We ran r2SCAN meta-GGA on Sn2Ta2O7 in Fd-3m and found that its CBM effective mass is 1.40 m0. We ran r²SCAN+rVV10 shifted to the HSE06 gap on HgZnBr4 (mercury zinc bromide) in I41/a and found that its refractive index extrapolated to infinite wavelength is 2.01, its high-frequency relative permittivity is 4.04, its n(589 nm) is 2.10, its long-wavelength Δn is 0.001, its birefringence at 589 nm is 0.005 and its Abbe number is 14. When SnSe2 (tin selenide) in Ibam is calculated with r²SCAN+rVV10, the average Bader volume per Sn atom is 20.4 Å3 and the average Bader volume per Se atom is 38.7 Å3. When Bi2PtO4 (bismuth platinum oxide) in P4/ncc is calculated with r2SCAN meta-GGA, the average Bader volume per Bi atom is 22.2 Å3, the average Bader volume per Pt atom is 16.4 Å3 and the average Bader volume per O atom is 13.0 Å3. When SrAg2PbCl8 (strontium silver lead chloride) in P-1 is calculated with r²SCAN+rVV10, the magnetization M is 0.00 μ_B/atom. When intermetallic NbPd2Pt in I4/mmm is calculated with r2SCAN meta-GGA, the L* (CIELAB colour) is 80, the a* is 2, the b* value is -6 and the CIELAB chroma C* is 7. We ran r²SCAN+rVV10 on C5H9NO3 in P21/c and found that its per-atom electron population of the occupied N(2p) states is 3.9 and its centroid of the occupied N 2p PDOS (E_VBM = 0) is -4.92 eV. When KAuS2O8 in P-1 is calculated with r²SCAN shifted to the HSE06 gap, the refractive index at 589 nm in a direction 49° from the b axis is 1.62, the principal refractive index at 589 nm (41° from a) is 2.03 and the refractive index at 589 nm in a direction 46° from the b axis is 2.08. When La2Al3 in Fdd2 is calculated with r2SCAN meta-GGA, the plasma energy is 2.11 eV, the rms Fermi velocity ⟨v_F²⟩^(1/2) is 2.21 ×10⁵ m/s, the bulk resistivity × electron mean free path is 27.2 ×10⁻¹⁶ Ω m², the ωp,min is 1.61 eV, the max. plasma freq. is 2.51 eV and the electrical resistivity times electron mean free path (ρ·λ) for transport along the best axis is 19.3 ×10⁻¹⁶ Ω m². When intermetallic Ca2Ir3Ga in R-3m is calculated with r2SCAN meta-GGA, the average Bader volume per Ca atom is 12.3 Å3, the average Bader volume per Ir atom is 22.7 Å3 and the average Bader volume per Ga atom is 14.0 Å3. When Sc4Ti3O12 (scandium titanium oxide) in P1 is calculated with r²SCAN shifted to the HSE06 gap, the refractive index extrapolated to infinite wavelength is 2.20, the high-frequency relative permittivity is 4.82, the n(589 nm) is 2.26, the long-wavelength Δn is 0.072, the birefringence at 589 nm is 0.080 and the Abbe number is 27. We ran r²SCAN+rVV10 on DyOI in P4/nmm (remark: 4f levels left out) and found that its E above hull is 0.0 meV atom⁻¹, its density is 7.23 g/cm^3 and its ΔEf with SOC is -3.066 eV/atom. When RhBi3Te (rhodium bismuth telluride) in P21/m is calculated with r²SCAN+rVV10, the absorption cross section per particle volume (C_abs/V) for a small sphere immersed in water, 400 to 700 nm is 11 μm²/μm³ and the absorption cross section per particle volume (C_abs/V) for a small sphere immersed in water, 700 to 1350 nm is 4.3 μm²/μm³. We ran r2SCAN meta-GGA on Na2Cu2ZrS4 (sodium copper zirconium sulfide) in C2/m and found that its average Bader volume per Na atom is 9.5 Å3, its average Bader volume per Cu atom is 12.4 Å3, its average Bader volume per Zr atom is 12.4 Å3 and its average Bader volume per S atom is 27.5 Å3. When intermetallic VRh3Zn2 in P4/mmm is calculated with r2SCAN meta-GGA, the per-atom electron population of the occupied V(3d) states is 3.7, the V 3d-band center vs. EF (occupied states) is -2.74 eV, the per-atom electron population of the occupied Rh(4d) states is 8.5, the Rh 4d-band center vs. EF (occupied states) is -2.78 eV, the per-atom electron population of the occupied Zn(3d) states is 10 and the Zn 3d-band center vs. EF (occupied states) is -7.07 eV. When HfPd7Sb2 in I4/mmm is calculated with r2SCAN meta-GGA, the nearest-neighbour Pd–Sb distance is 2.69 angstrom, the nearest-neighbour Hf–Pd distance is 2.80 angstrom and the shortest Pd–Pd distance is 2.80 angstrom.